First-principles data

Calculations on K2TlInO2Se2 [Pmm2, no. 25] (sheared by +2.4% between the [100] and [001] axes) with PET-OMat-S (machine-learned potential) yield an energy relative to the unstrained cell of 0.278 meV/atom and a shear stress of 0.137 GPa.